Computed values

Q: What does r²SCAN give for the Zn_Ga–H_i pair in gallium(III) antimonide (in its lowest form at each charge) (remark: not checked against measurements)?
A: The lowest principal value of the elastic dipole (positive if it expands the crystal) (charge 0) is 3.2 eV, the middle principal value of the elastic dipole (positive if it expands the crystal) (charge 0) is 3.2 eV and the highest principal value of the elastic dipole (positive if it expands the crystal) (charge 0) is 4.4 eV.

Task: estimate the HSE06 result for the Hf_Al–O_i pair in sapphire (aluminium oxide) (charge 0, spin 1/2, about C1 symmetry, nucleus: Al with 7 O at 1.88 to 2.12 Å, 1.98 Å from the atom with the most spin) (remark: this charge is never the stable one).
Answer: net spin on the atom (in its Voronoi cell) -0.006 electrons, net s spin on the atom (in its PAW sphere) -0.003 electrons and net p spin on the atom (in its PAW sphere) -0.003 electrons

Q: What does LAK with a full core hole on r2SCAN geometries give for an O atom (of a hydroxyl; neighbours Zn at 2.02 Å (which has 4 O), Zn at 2.11 Å (5 O), Zn at 2.12 Å (4 O); H at 0.968 Å; 0.97 Å from the defect) at interstitial H (charge +1; as a hydroxyl; nearest metals Zn at 2.3 Å, Zn at 2.4 Å, Zn at 2.5 Å, Zn at 2.7 Å and Zn at 2.7 Å) in amorphous Ga-Zn-O with Ga:Zn = 1:5 (1 eV broadening, energy scale calibrated to ZnO's measured peak) (remark: such values missed their lab check; a learned potential made the glass; includes a lasting rearrangement of the glass)?
A: The onset of the O K-edge absorption (where the cross-section reaches 0.25 Mb) is 533.27 eV, the centroid of the O K-edge absorption (over 528 to 548 eV) is 539.34 eV, the peak energy of the O K-edge absorption (1st of 2 peaks) is 535.3 eV and the peak energy of the O K-edge absorption (2nd of 2 peaks) is 540.5 eV.

Task: estimate the r2SCAN ΔSCF on r2SCAN+rVV10 geometries result for a Cl atom (bonded to B) of intact adsorbed BCl3 on clean β-Si3N4(10-10) surface (coverage 0.76 per nm²) (remark: not checked against measurements; at best metastable, as a reacted form is lower; a bond of the surface opens).
Answer: core-level Cl 2p3/2 binding-energy shift (relative to Cl bonded to B in gaseous BCl3) -0.51 eV, initial-state part of the Cl 2p3/2 shift (relative to Cl bonded to B in gaseous BCl3) 0.67 eV and final-state (screening) part of the Cl 2p3/2 shift (relative to Cl bonded to B in gaseous BCl3) -1.18 eV